Simulation summary

DFT (LDA) gives Bi substituting for Si (next to 3 Mo, 5 Si and 2 W) in WMoSi4 (space group P21/m) (12.5% Bi) a density of states within about 0.4 eV of the Fermi energy of 0.253 states/eV per atom.

DFT (PBEsol) gives the point defect Ni_{Fe} in hexagonal BaFe2Al9 (space group P6/mmm, #191) (on 1 of 4 sublattice sites) a density of states within about 0.4 eV of the Fermi energy of 0.423 states/eV per atom.

DFT (r2SCAN) gives Pb substituting for Sn in Cu3Sn (space group P63/mmc) (16.7% Pb) a density of states within about 0.4 eV of the Fermi energy of 0.252 states/eV per atom.

rev-vdW-DF2 predicts that the point defect Hf_{Ta} (site 3 of 3) in orthorhombic Ta6NbC7 (space group Immm, #71) (Hf doping level: 8.33%) has a density of states within about 0.4 eV of the Fermi energy of 0.316 states/eV per atom.

DFT (PBEsol) gives the point defect Li_{Mg} in S-MgCuAl2 (on 1 of 12 sublattice sites) a density of states within about 0.4 eV of the Fermi energy of 0.272 states/eV per atom.

DFT (PBEsol) gives hexagonal NiSe (space group P63/mmc) a density of states within about 0.4 eV of the Fermi energy of 0.653 states/eV per atom.

DFT (PBE) gives the point defect V_{P}^× in orthorhombic NiAsP (space group Pca21, #29) (24-atom simulation cell) a density of states within about 0.4 eV of the Fermi energy of 0.282 states/eV per atom.

DFT (PBEsol) predicts that the point defect In_{Ga} in tetragonal AuGaAl (space group I-4m2, #119) (doped at 1 in 8, biaxially strained by +4.5% in the (001) plane) has a density of states within about 0.4 eV of the Fermi energy of 0.294 states/eV per atom.

DFT (r2SCAN) predicts that the point defect B_{C} (next to 6 W) in hexagonal W2MoC3 (space group P-6m2, #187) (on 1 of 12 sublattice sites) has a density of states within about 0.4 eV of the Fermi energy of 0.217 states/eV per atom.

PBE+D3(BJ) predicts that monoclinic NbMoS4 (space group Cm, #8) (remark: doubtful) has a density of states within about 0.4 eV of the Fermi energy of 0.438 states/eV per atom.

PBE+U gives cubic SrCaCrReO6 (space group F-43m, #216) (remark: doubtful) a density of states within about 0.4 eV of the Fermi energy of 0.231 states/eV per atom, a spin polarization ratio near the Fermi energy of -94.03 % and a maximum local spin moment of 2.676 μ_B.

DFT (PBEsol) gives cubic Li2CdPd (space group Fm-3m, #225) a density of states within about 0.4 eV of the Fermi energy of 0.266 states/eV per atom.

DFT (r2SCAN) predicts that AlB2-type scandium diboride has a density of states within about 0.4 eV of the Fermi energy of 0.273 states/eV per atom.

DFT (PBE) gives tetragonal TiTaMo6 (space group P4/mmm, #123) a density of states within about 0.4 eV of the Fermi energy of 0.644 states/eV per atom.

PW91 predicts that the point defect Bi_{Sb} in hexagonal Hf6NiSb2 (space group P-62m, #189) (Bi doping level: 25%) has a density of states within about 0.4 eV of the Fermi energy of 0.627 states/eV per atom.

DFT (PBE) predicts that cubic RuRh3 (space group Pm-3m, #221) has a density of states within about 0.4 eV of the Fermi energy of 1.297 states/eV per atom, a G_VRH of 170.3 GPa, a VRH Young's modulus of 423.3 GPa, a mixing enthalpy (reference states: Ru and Rh, both in space group Fm-3m) of 4.627 meV per atom, a Hill-averaged Poisson ratio of 0.243 and a vL (polycrystal) of 6.452 km/s.